Calculated properties

Calculations on a (001)-oriented surface of SiS2 [Pa-3, no. 205] (8.5 Å thick film) with DFT-PBEsol (remark: doubtful: the cells may differ in a second way, such as a distortion that only some of them made, so their differences needn't come from the stated change) yield a mean distance to the nearest neighbour of 2.134 Å, a distance between the film's outermost nuclei of 8.063 Å and a shortest distance between two atoms of 2.084 Å.

Calculations on the (001) surface of CoNiGeSi [P21/m] (17.8 Å film) with DFT-PBE yield a mean distance to the nearest neighbour of 2.297 Å, a distance between the film's outermost nuclei of 16.62 Å and a shortest distance between two atoms of 2.256 Å.

Calculations on a (10-10)-oriented surface of ZrMgN2 [R-3m, no. 166] (4.7 Å thick film) with DFT-PBE yield a mean distance to the nearest neighbour of 2.052 Å, a distance between the film's outermost nuclei of 5.012 Å and a shortest distance between two atoms of 1.994 Å.

Calculations on a (11-20)-oriented surface of HfTiCN [R3m, no. 160] (6.3 Å thick film) with DFT-PBE yield a mean distance to the nearest neighbour of 2.039 Å, a distance between the film's outermost nuclei of 4.735 Å and a shortest distance between two atoms of 1.981 Å.

With DFT-PBEsol, we obtain for the (10-11) surface of TiO2 [P3221] (7.8 Å film) a mean distance to the nearest neighbour of 1.806 Å, a distance between the film's outermost nuclei of 5.204 Å and a shortest distance between two atoms of 1.793 Å.

With PBE+D3(BJ), we obtain for a 2D sheet of Ni2SeTe [P4mm, no. 99] (2-layer stack) a mean distance to the nearest neighbour of 2.397 Å, a height between the outermost atoms of 8.694 Å and a mean spacing of the layers of 5.437 Å.

Calculations on a (110)-oriented surface of CsCl-type RbBr [Pm-3m, no. 221] (8.6 Å thick film) with DFT-PBEsol yield a mean distance to the nearest neighbour of 3.494 Å, a distance between the film's outermost nuclei of 5.741 Å and a shortest distance between two atoms of 3.470 Å.

Calculations on a (100)-oriented surface of B19 IrW (4.4 Å thick film) with DFT-r2SCAN yield a mean distance to the nearest neighbour of 2.585 Å, a distance between the film's outermost nuclei of 2.130 Å and a shortest distance between two atoms of 2.582 Å.

With DFT-PBE, we obtain for a (100)-oriented surface of NbScB2 [Pmn2_1, no. 31] (4.7 Å thick film) a mean distance to the nearest neighbour of 2.051 Å, a distance between the film's outermost nuclei of 3.483 Å and a shortest distance between two atoms of 1.732 Å.

Calculations on a (11-20)-oriented surface of Ga2In2As3Sb [R3m, no. 160] (4.2 Å thick film) with DFT-PBEsol yield a mean distance to the nearest neighbour of 2.505 Å, a distance between the film's outermost nuclei of 2.886 Å and a shortest distance between two atoms of 2.405 Å.

Calculations on a (100) thin film of NiSi (≈8 Å thick, Si → Al substitution at the outermost Si sites) with DFT-PBEsol yield a mean distance to the nearest neighbour of 2.280 Å, a height between the outermost atoms of 6.773 Å and a distance from a replaced site to the nearest atom of the rest of the film of 2.337 Å.

Calculations on the (11-20) surface of AgCuAl [P3m1] (5.6 Å film) with DFT-PBEsol yield a mean distance to the nearest neighbour of 2.499 Å, a distance between the film's outermost nuclei of 4.213 Å and a shortest distance between two atoms of 2.412 Å.

With rev-vdW-DF2, we obtain for a sheet of α-GeSe [Pnma] (4 layers) a mean distance to the nearest neighbour of 2.574 Å, a height between the outermost atoms of 19.18 Å and a mean spacing of the layers of 5.516 Å.

Calculations on a 2D sheet of IrTaTe4 [Pmn2_1, no. 31] (2-layer stack) with r2SCAN+D3(BJ) yield a mean distance to the nearest neighbour of 2.694 Å, a height between the outermost atoms of 10.73 Å and a mean spacing of the layers of 6.758 Å.

With DFT-r2SCAN, we obtain for the (100) surface of CoNiAl2 [P21] (13.7 Å film) a mean distance to the nearest neighbour of 2.372 Å, a distance between the film's outermost nuclei of 12.12 Å and a shortest distance between two atoms of 2.326 Å.

Calculations on a 2D sheet of Sb4AsTe4Br [Cm, no. 8] (1 ML) with PBE+D3(BJ) yield a mean distance to the nearest neighbour of 2.900 Å, a height between the outermost atoms of 7.579 Å, a lattice constant a of 4.162 Å and a lattice constant b of 7.171 Å.

With DFT-PBEsol, we obtain for a (11-20)-oriented surface of PdBi [P6_3/mmc, no. 194] (4.3 Å thick film) a mean distance to the nearest neighbour of 2.674 Å, a distance between the film's outermost nuclei of 2.664 Å and a shortest distance between two atoms of 2.674 Å.

Calculations on a (100)-oriented surface of TiZrGe2Si2 [C2, no. 5] (8.7 Å thick film) with DFT-PBEsol yield a mean distance to the nearest neighbour of 2.571 Å, a distance between the film's outermost nuclei of 6.684 Å and a shortest distance between two atoms of 2.513 Å.

With DFT (LDA), we obtain for a (10-10)-oriented surface of wurtzite InP (7.1 Å thick film) a mean distance to the nearest neighbour of 2.472 Å, a distance between the film's outermost nuclei of 5.302 Å and a shortest distance between two atoms of 2.435 Å.

Calculations on a 2D sheet of In6TeS5 with DFT-PBEsol yield a mean distance to the nearest neighbour of 2.543 Å, a height between the outermost atoms of 5.502 Å, a lattice constant a of 6.752 Å, a mean distance from Te to its 3 nearest neighbours of 2.795 Å and a mean distance from S to its 3 nearest neighbours of 2.521 Å.

Calculations on a (110)-oriented surface of TaP [I4_1md, no. 109] (8.3 Å thick film) with DFT-r2SCAN yield a mean distance to the nearest neighbour of 2.471 Å, a distance between the film's outermost nuclei of 7.319 Å and a shortest distance between two atoms of 2.368 Å.

With DFT-PBE, we obtain for a (010)-oriented surface of Ti2SiGe [C2/m, no. 12] (5.5 Å thick film) a mean distance to the nearest neighbour of 2.636 Å, a distance between the film's outermost nuclei of 3.942 Å and a shortest distance between two atoms of 2.559 Å.

Calculations on the (110) surface of zinc-blende CdS [F-43m] (12.5 Å film) with DFT-PBE yield a mean distance to the nearest neighbour of 2.515 Å, a distance between the film's outermost nuclei of 10.77 Å and a shortest distance between two atoms of 2.478 Å.

Calculations on a (100)-oriented surface of Pb3S2Se [Imm2, no. 44] (4.3 Å thick film) with DFT-PBE yield a mean distance to the nearest neighbour of 2.786 Å, a distance between the film's outermost nuclei of 2.326 Å and a shortest distance between two atoms of 2.752 Å.